Q: What does r2SCAN-D4//ωB97X-D3(BJ) give for the gas-phase ion-pair formation e⁻ + WH2F → WH2⁺ (rearranged) + F⁻ + e⁻ (remark: not checked against measurements)?
A: The thermochemical reaction threshold ΔE(0 K) is 10.99 eV.

Task: estimate the optB88-vdW//rev-vdW-DF2 result for the surface reaction Ru(cyclo[CH₂CHCHCHCHCH])(CO)₃(ads) → Ru(CO)₃(ads) + cyclo[CH₂CHCHCHCHCH](ads) on RuAl(100) (Al termination) (remark: this method puts whole depositions too far uphill).
Answer: ΔE_rxn (species adsorbed separately) -1.98 eV

Q: What does PBE0-D3(BJ)//ωB97X-D3(BJ) give for the gas-phase electron-impact dissociative ionization e + ZrCl₄(OH₂) → ZrCl₃(OH₂)⁺ + Cl + 2e (remark: not checked against measurements)?
A: The thermochemical reaction threshold ΔE(0 K) is 11.11 eV.

Task: estimate the RPBE result for an ordered alloy with Mn substituting for 1 of 8 Al atoms in AlN [P6₃mc] (wurtzite phase, neutral Al₇MnN₈ cell with P3m1 symmetry).
Answer: mean a-axis lattice parameter in terms of the host cell 3.170 Å and mean cell parameter c, normalised to the host cell 5.049 Å

Task: estimate the rev-vdW-DF2//r2SCAN+rVV10 result for the reaction MoO2Cl2 → MoO2Cl* + Cl* at a full inhibitor layer of 1-hexyne (bound by BuCCH → C6H9* + ½ H2; 5.9 per nm²), less one molecule per cell, on bare (110) face of molybdenum (surface cell area 1.54 nm²) (remark: not checked against measurements).
Answer: ΔE_rxn (separated reactants → adsorbed products) -2.82 eV

Q: What does r2SCAN meta-GGA give for an O atom (bonded to 1 In and 2 Ga; 3.71 Å from the defect) at interstitial H (charge -1; as H on metal; nearest metals Zn at 1.6 Å, Ga at 2.2 Å, Zn at 2.7 Å, Ga at 2.9 Å and In at 3.0 Å) in amorphous multicomponent oxide with In, Ga and Zn cations in a mole ratio of 1:3:2 (remark: not checked against measurements; a learned potential made the glass; usually not the lowest form at this charge; without the cell's charged background, about 0.2 eV higher per unit of positive charge; with the core hole its sign may differ)?
A: The O 1s binding energy shift in the initial-state approximation, relative to the O mean in the pristine film is 0.22 eV and the initial-state O 1s core-level binding energy shift relative to the same atom in the defect-free structure is 0.10 eV.

Task: estimate the r2SCAN meta-GGA result for a peroxide-type STH defect (q = +2) in a-InGaZnO₄ (low density, 4.75 g cm⁻³) (remark: a learned potential made the glass; not checked against measurements, and a related check on crystals missed).
Answer: s.d. of the (+2/0) transition energy level across sites at the valence band maximum (VBM) 0.10 eV and VBM-referenced (+2/0) transition level standard deviation over sites at the upper edge of the valence band 0.20 eV

Q: What does DFT (PBEsol) give for (Er, H) co-doped anatase TiO₂ (1 Er_Ti + 1 H_i in 8 f.u.) (minimum-energy configuration among those examined, symmetry P1, at zero applied stress) (remark: not checked against measurements)?
A: The frequency of the lowest optical mode at Γ in the 25-atom cell without LO-TO splitting is 47 cm⁻¹ and the maximum optical phonon frequency at Γ (25-atom cell, LO–TO splitting neglected) is 3405 cm⁻¹.